transition-state theory on rev-vdW-DF2//r2SCAN+rVV10 run on amorphous HfO2 with 6.7 OH/nm², reaction O-H* + InMe3 → O-InMe2* + CH4 (InMe3 = trimethylindium) at a full inhibitor layer of butanethiol (bound by BuSH + OH* → C4H9S* + H2O; 3.3 per nm²), at a gas pressure of 10 Pa, in a 1.19 nm² simulation cell (remark: not checked against measurements; one patch of a glass that a learned potential made; with estimated vibrations) finished: log10 of the site-normalized net reaction rate in s⁻¹ at 150 °C, with competing channels neglected = 0.1, log10 of the site-normalized net reaction rate in s⁻¹ at 250 °C, with competing channels neglected = -0.3, log10 of the site-normalized net reaction rate in s⁻¹ at 350 °C, with competing channels neglected = -0.5
transition-state theory on optB88-vdW//r2SCAN+rVV10 run on pristine (100) surface of TiN, reaction [C4H10Si]H* + Ru(EtCp)2 → [C4H10Si]Ru(EtCp)* + EtCpH (Ru(EtCp)2 = bis(ethylcyclopentadienyl)ruthenium) at a full inhibitor layer of butylsilane (bound by SiH3(nBu) → SiC4H11* + ½ H2; 5.6 per nm²), less one molecule per cell,, at a gas pressure of 10 Pa, in a 1.78 nm² simulation cell (remark: not checked against measurements; from a constrained structure, not a true saddle; other bonds change too; the final products' energy is unknown; with estimated vibrations) finished: log10 of the site-normalized net reaction rate in s⁻¹ at 150 °C, with competing channels neglected = -58.7, log10 of the site-normalized net reaction rate in s⁻¹ at 250 °C, with competing channels neglected = -47.7, log10 of the site-normalized net reaction rate in s⁻¹ at 350 °C, with competing channels neglected = -40.1
rev-vdW-DF2//r2SCAN+rVV10 run on pristine W(110), reaction HfCp2Cl2 → C10H9Cl2Hf* + H* (by C-H scission; HfCp2Cl2 = dichlorobis(cyclopentadienyl)hafnium) at a full inhibitor layer of butanethiol (bound by BuSH → C4H9S* + ½ H2; 6.1 per nm²), less one molecule per cell,, slab cell with a surface area of 1.48 nm² (remark: not checked against measurements; the inhibitors move aside, over an unknown barrier; the reference layer relaxed to a lower form) finished: saddle-point energy relative to the isolated reactants = 2.28 eV, transition-state energy relative to the adsorbed state = 2.83 eV, transition-state destabilization by the inhibitor (positive if raised), inhibited minus uninhibited surface at their respective best sites = 4.15 eV, ΔE_r for forming the adsorbed products from the non-interacting reactants = 1.50 eV
transition-state theory on optB88-vdW//r2SCAN+rVV10 run on amorphous SiO2 with 4.1 OH/nm², reaction [C4H12NSi]* + Mo(MeCp)(CO)2(NO) → [C4H12NSi]Mo(MeCp)(CO)(NO)* + CO (Mo(MeCp)(CO)2(NO) = dicarbonyl(methylcyclopentadienyl)(nitrosyl)molybdenum) at a full inhibitor layer of bis(dimethylamino)dimethylsilane (bound by SiMe2(NMe2)2 + H* → SiC4H12N* + C2H7N; 2.1 per nm²), less one molecule per cell,, at a gas pressure of 10 Pa, in a 1.45 nm² simulation cell (remark: not checked against measurements; an unconfirmed saddle; one patch of a glass that a learned potential made; the reference layer relaxed to a lower form; the slab has a lower form; with estimated vibrations) finished: log10 of the site-normalized net reaction rate in s⁻¹ at 150 °C, with competing channels neglected = -17.6, log10 of the site-normalized net reaction rate in s⁻¹ at 250 °C, with competing channels neglected = -14.6, log10 of the site-normalized net reaction rate in s⁻¹ at 350 °C, with competing channels neglected = -12.6